First-principles data

1. theta-Al2O3 (C2/m), Mg on Al's site next to Si on Al's site, charge -1, spin 1/2, on the Al site with 4 O at a mean 1.77 Å and the Al site with 6 O at a mean 1.93 Å, about C1 symmetry, nucleus: Al with 6 O at 1.86 to 2.00 Å, 3.27 Å from the atom with the most spin: DD-PBE0 on HSE06 geometries (remark: this charge is never the stable one) ²⁷Al nuclear quadrupole coupling constant (NQCC) 2.86 MHz, spin density integrated over the atom's Voronoi cell 0.010 electrons
2. 2H-aluminum nitride, Be-for-Al substitution adjacent to a C-for-N substitution, charge -1, spin 1/2, about C3v symmetry, nucleus: Al with 3 N at 1.89 to 1.93 Å and 1 C at 1.90 Å, 1.9 Å from the atom with the most spin, mean of 3 alike: r2SCAN on HSE06 geometries ²⁷Al nuclear quadrupole coupling constant (NQCC) -8.80 MHz, spin density integrated over the atom's Voronoi cell 0.009 electrons